First-principles data

When Ni3In (Pm-3m, #221) is calculated with RPBE, the mean density of states in a window of roughly ±0.2 eV centred on EF is 0.992 states/eV per atom, the mean magnitude of the group velocity on the Fermi surface is 2.312 10⁵ m/s, the spin polarization ratio near the Fermi energy is -57.75 % and the largest on-site spin moment is 0.256 μ_B.